We ran DFT (LDA) on a freestanding sheet of Sb<sub>2</sub>SeTe<sub>2</sub> (space group P-1, #2) (1-layer slab) and found that its ionisation energy is 5.30 eV.

When ordered K<sub>0.5</sub>Rb<sub>0.5</sub>CaAs (space group P4mm, #99) is calculated with DFT-PBEsol, the strong-absorption onset (α = 10 μm⁻¹) is 2.129 eV, the optical reflectance for 589 nm light is 30.02 %, the 589 nm refractive index is 3.361, the k at 589 nm is 0.441, the 193 nm refractive index is 1.096 and the k at 193 nm is 1.057.

When pyrochlore-type In<sub>2</sub>Si<sub>2</sub>O<sub>7</sub> is calculated with SevenNet-0 (machine-learned potential), the bulk modulus is 232 GPa.

We ran DFT-r2SCAN on I substituting for Se in pyrite-type MgSe2 (space group Pa-3) (1 in 16) and found that its substitution energy E<sub>sub</sub> is 0.88 eV.